Task: estimate the r2SCAN result for trigonal Ta3VC2As2 (P3m1).
Answer: mean Bader effective charge QB of Ta 1.62 e, mean Bader effective charge QB of V 1.33 e, mean Bader effective charge QB of C -1.95 e and mean Bader effective charge QB of As -1.14 e

Task: estimate the r2SCAN+rVV10 result for β-ammonium carbamate (NH4CH2O2N).
Answer: mean Bader effective charge QB of C 2.20 e, mean Bader effective charge QB of H 0.50 e, mean Bader effective charge QB of O -1.31 e and mean Bader effective charge QB of N -1.28 e